tetragonal Mg2HgCdS4 in I-42m / r²SCAN / lattice thermal conductivity in its best direction at 300 K by the Boltzmann equation in r2SCAN: 4.67 W/(m K)
Sr3SnN3 in R-3 / r²SCAN / lattice thermal conductivity in its best direction at 300 K by the Boltzmann equation in r2SCAN: 3.64 W/(m K)
stannite Ag2ZnSnS4 / r2SCAN+rVV10 / lattice thermal conductivity in its best direction at 300 K by the Boltzmann equation in r2SCAN: 1.41 W/(m K)
cubic spinel ZnAl2S4 / r²SCAN / lattice thermal conductivity in its best direction at 300 K by the Boltzmann equation in r2SCAN: 11.78 W/(m K)
BaMg2O3 in Cmc21, temperature: 300 / r²SCAN / lattice thermal conductivity in its best direction at 300 K by the Boltzmann equation in r2SCAN: 6.34 W/(m K) / mean lattice thermal conductivity with one isotope of each element at 300 K by the Boltzmann equation in r2SCAN: 5.64 W/(m K) / share of the heat-carrying phonons' scattering that is by four-phonon collisions at 300 K by the Boltzmann equation in r2SCAN: 8.6 % / free path beyond which half of the heat is carried at 300 K by the Boltzmann equation in r2SCAN: 38.6 nm / lattice thermal conductivity along a at 300 K by the Boltzmann equation in r2SCAN: 5.20 W/(m K) / lattice thermal conductivity along b at 300 K by the Boltzmann equation in r2SCAN: 5.16 W/(m K)
LiVN2 in Pna21 / r²SCAN / lattice thermal conductivity in its best direction at 300 K by the Boltzmann equation in r2SCAN: 15.57 W/(m K)
SmInS3 in Pmc21 / r²SCAN / lattice thermal conductivity in its best direction at 300 K by the Boltzmann equation in r2SCAN: 4.00 W/(m K)
wurtzite-derived MgGeN2 / r²SCAN / lattice thermal conductivity in its best direction at 300 K by the Boltzmann equation in r2SCAN: 67.57 W/(m K)